Computed values

Formula & System & Functional & Mean energy of formation per adspecies at a surface density of 8.4 nm⁻², relative to CH$_{4}$(g), H$_{2}$O(g) and H$_{2}$(g) [eV] & Mean energy of formation per adspecies at a surface density of 10.1 nm⁻², relative to CH$_{4}$(g), H$_{2}$O(g) and H$_{2}$(g) [eV] \\
\hline
CH$_{3}$O adsorbed on Ir(100) & in-plane cell area 1.19 nm² & rev-vdW-DF2 & 0.92 & 1.16 \\